Calculated properties

compound, space group, functional, calculated band gap [eV]
cerium osmium boride CeOs2B2, "I4/mmm, No. 139", r²SCAN, 0.00